Calculated properties

Within r2SCAN with HSE06 band edges, tungsten in an interstitial position in trigonal lithium niobate (in the growth that favours it most, with chemical potentials relative to the elements of 0 eV for W) (remark: a lower state may be missing; an unsure finite-size correction; the guest may have taken a host atom's site; not checked against measurements) is found to have a charge-state +6 formation energy (E_F at the VB maximum) of -19.02 eV, a charge-state +5 formation energy (E_F at the VB maximum) of -15.79 eV and a defect formation energy at mid-gap of -3.93 eV.

Interstitial P in α-Si3N4 [P31c] (with the pure elements as reservoirs) was studied in hybrid DFT (HSE06) (remark: a lower state may be missing; not checked against measurements), where its charge-state -1 formation energy (E_F at the VB maximum) equals 8.65 eV and its charge-state -3 formation energy (E_F at the VB maximum) equals 18.35 eV.